Simulation summary

According to r²SCAN+rVV10, ordered Mg0.5Hg0.5Te [P3m1, No. 156] has an energy above hull of 78 meV/atom, a cohesive energy of 2.41 eV/atom, a density of 6.48 g/cm³ and a formation energy with spin-orbit coupling of -0.519 eV/atom.
At the r2SCAN level, CaY2Al9 [R-3m, No. 166] shows a bulk modulus of 77 GPa.
According to r2SCAN, CaCuTi(PO4)3 [R3c] has a mean electron effective mass of 8.70 electron masses.
According to r2SCAN, Y3TiGa12 [P4/mmm, No. 123] has a colour CIELAB (L*) of 85, a colour CIELAB (a*) of 0.00, a colour CIELAB (b*) of 0.00 and a colour CIELAB (C*) of 0.00.
According to HSE06, DL-alanine (C3H7NO2) has a computed least direct gap of 6.95 eV and a computed band gap with spin-orbit coupling of 6.93 eV.
According to r2SCAN, Mn2Co3Ga [Cmmm, No. 65] has an electrons per atom (filled shells, Ga 4p) of 2.7 and a band centre from the Fermi level (filled shells, Ga 4p) of -3.87 eV.
According to r²SCAN+rVV10, La8SiTe4S3 [R-3m, No. 166] has a mean interband ε2 from 800 to 2500 nm of 17.
At the r2SCAN level, Rh6Al2B [Fm-3m, No. 225] shows a plasma frequency of 5.02 eV, a rms Fermi velocity of 4.70 ×10⁵ m/s and a resistivity times mean free path of 9.60 ×10⁻¹⁶ Ω m².
At the r2SCAN level, PbOsO3 [Fd-3m, No. 227] shows a net magnetic moment of 0.0 μB per atom.
According to r2SCAN, Ca7RhN6 [Ibam, No. 72] has a bulk modulus of 89 GPa.
At the r2SCAN level, the 99Ru Mössbauer parameters of Ba3Cu2RuO9 [C2/m, No. 12] shows an isomer shift against Ru metal (Ru) of 0.42 mm/s, a quadrupole coupling (Ru) of 0.41 mm/s, a field gradient Vzz (Ru) of 5.33 ×10²¹ V/m² and a field gradient's asymmetry (Ru) of 0.54.
At the r2SCAN level, La2MnZrS6 [P21/c] shows a nearest neighbours (Mn–S) of 2.51 Å, a nearest neighbours (Zr–S) of 2.54 Å and a nearest neighbours (La–S) of 2.87 Å.